Computed values

We ran HSE on W replacing Ti in tetragonal lead titanium oxide (space group P4mm, no. 99) (remark: spin-orbit coupling matters here, and is left out; a less sure level; less sure for a partly filled d or f shell; the host's gap is unsure) and found that its (+2/+1) charge transition level above the VBM is 2.33 eV, its (+2/+1) charge transition level below the CBM is 0.81 eV, its (+1/0) charge transition level above the VBM is 2.98 eV and its (+1/0) charge transition level below the CBM is 0.16 eV.
We ran r²SCAN-D4//PBE0-D3(BJ) on the gas-phase reaction Y(OtBu)3 + H2O → Y(OH)(OtBu)2 + tBuOH (remark: not checked against measurements; the saddle lies below the separated products; the reactants first form a complex; the barrier from the reactants' complex may be much higher) and found that its apparent enthalpy barrier of the single step at 298 K, relative to infinitely separated reactants is -89.3 kJ mol⁻¹.
We ran r²SCAN on HSE06 geometries on O on N's site next to a vacancy of N in beta-Si3N4 (space group P63/m) (charge +1, spin 1/2, on the N site with 3 Si at a mean 1.73 Å and the N site with 3 Si at a mean 1.74 Å, about Cs symmetry, nucleus: N with 3 Si at 1.75 to 1.77 Å, 3.89 Å from the atom with the most spin) (remark: this charge is never the stable one; in a test radical the isotropic part was over 25% off the all-electron value) and found that its a_iso(¹⁴N) is 2.30 MHz and its ¹⁴N anisotropic hyperfine constant b (A∥ = a + 2b) is 0.26 MHz.
We ran r²SCAN+rVV10 on the reaction Si-N + H2 → Si-H + H-N of one molecule with one Si-N bond in amorphous Si2N2O (at one 1.73 Å bond picked as typical, with the attacked Si bonded to 1 O and 3 N, and the leaving N to 3 Si at angles of 86° and 119° to the bond, at the transition state) (remark: a learned potential made the glass; other bonds change too; the highest of 3 saddles; the attacked bond doesn't fully break) and found that its Bader charge on the attacked Si atom is 3.10 e, its Bader charge on the leaving N atom is -2.03 e, its QTAIM charge of the molecule's attacking H atom is -0.73 e and its Bader charge on the transferred H atom is 0.45 e.
When the reaction CO* → C* + O* on Si-terminated TaSi2(10-12) is calculated with harmonic transition-state theory on rev-vdW-DF2 (remark: this method missed its lab check on barriers; the surface itself rearranges), the log10 of the reverse rate constant in s⁻¹ at 300 °C, per site at unit coverages is -4.2.
When wurtzite-type AlN with magnesium substituted on 16.7% and zirconium on 16.7% of the cation sites ((0001) film, in-plane biaxial strain -1%, a single quasi-random Al32Mg8Zr8N48 configuration) is calculated with r²SCAN (remark: not checked against measurements), the static relative permittivity εr normal to c at constant strain is 9.38 and the low-frequency dielectric constant for E ∥ c, clamped cell is 12.27.
When the formation of the Au(PH3)⁺/Cl⁻ ion pair in electron collisions with free AuCl(PH3) molecules is calculated with B2GP-PLYP-D3(BJ)//ωB97X-D3(BJ) (remark: not checked against measurements), the thermochemical onset at 0 K is 7.45 eV.
When the aqueous equilibrium [Ru(H2O)6]³⁺ + C2H4N4 ⇌ [Ru(C2H4N4)(H2O)5]³⁺ + H2O (ligand, in any protonation state: 3-amino-1,2,4-triazole) is calculated with ωB97M-V/SMD//B3LYP-D4 with no outer waters (remark: this method missed its lab check; the method's mean absolute error on like measurements is 8.1 log units), the lg K for complex formation at 25 °C is 11.1 and the ΔrG° at 25 °C is -63.6 kJ mol⁻¹.
When a free pair of neutral antimony and barium atoms (energies in the center-of-mass system, classical scattering by the repulsive branch of the lowest state identified) is calculated with scalar-relativistic PBE0 (remark: not checked against measurements), the diffusion cross section at 100 eV is 6.32 Å², the diffusion cross section at 300 eV is 3.90 Å², the diffusion cross section at 1000 eV is 2.15 Å² and the diffusion cross section at 3000 eV is 1.14 Å².
When F on O's site next to a vacancy of O in θ-Al2O3 (space group C2/m) (in its lowest form at each charge) is calculated with DD-r²SCAN (remark: not checked against measurements), the (+1/0) charge transition level above the VBM is 7.05 eV, the pressure coefficient of ε(+1/0) − EV is 11 meV/GPa and the linear pressure coefficient of E_CBM − ε(+1/0) is 35 meV/GPa.
We ran HSE06 on r²SCAN geometries on an In atom (neighbours O at 2.11, 2.12, 2.13, 2.19, 2.24 and 2.31 Å; nearest metal Ga at 3.01 Å; 2.66 Å from the defect) at interstitial H (charge 0; as H on metal; nearest metals Zn at 1.7 Å, In at 2.6 Å, In at 2.7 Å, Zn at 3.0 Å and Ga at 3.0 Å) in amorphous oxide with a metal composition of In:Ga:Zn = 3:1:2 (remark: a learned potential made the glass; the structure isn't a minimum in HSE06; this method's Ga and In couplings were 30 to 70% too small in two measured radicals; the isotropic part lacks core polarization; this form is never the stable one in HSE06) and found that its isotropic hyperfine interaction with the indium-115 nucleus is -53.2 MHz, its ¹¹⁵In hyperfine coupling tensor principal component (smallest in magnitude) is -50.8 MHz, its principal value of A(¹¹⁵In) with the second-largest magnitude is -52.1 MHz and its principal value of A(¹¹⁵In) with the largest magnitude is -56.7 MHz.
We ran HSE06-D3//r²SCAN+rVV10 on SiCl4 on amorphous HfO2 with 6.7 OH/nm² (coverage 0.84 × 10¹⁴ cm⁻², molecular state) (remark: not checked against measurements; one small patch, and a learned potential made the glass; at best metastable, as a reacted form is lower in r2SCAN+rVV10) and found that its Ead (negative values indicate attraction to the surface) is -1.66 eV.
When substitutional S next to a monovacancy in elemental silicon-I (charge -1, spin 1/2, about Cs symmetry, nucleus: Si with 4 Si at 2.36 to 2.40 Å, 4.14 Å from the atom with the most spin, mean of 2 alike) is calculated with r²SCAN on HSE06 geometries (remark: sensitive to the k-mesh; rough, as it's sensitive to the k-mesh; the isotropic part lacks core polarization), the ²⁹Si isotropic hf coupling (Axx + Ayy + Azz)/3 is -31.9 MHz and the anisotropic ²⁹Si hyperfine constant b (A∥ = a + 2b) is -3.82 MHz.
We ran ωB97M-V//ωB97X-D3(BJ) on the gas-phase dissociative electron attachment e⁻ + Ti(NMe2)2 → Ti(NMe2)⁻ + NMe2 (remark: not checked against measurements) and found that its thermochemical onset at 0 K is 2.69 eV.
When polar orthorhombic (Pca21) Hf0.5Zr0.5O2 with Sn on 18.8% of the cation sites (stress-free, one quasi-random Hf13Zr13Sn6O64 cell) is calculated with HSE (remark: not checked against measurements), the ε∞ (mean) is 4.44.
When CH3C(C)C(CH2)CH2* → CH2CCH2* + CH3CC* on Al-terminated RuAl(100) is calculated with optB88-vdW//rev-vdW-DF2 (remark: not checked against measurements), the reaction energy for separately adsorbed reactants and products is 0.45 eV.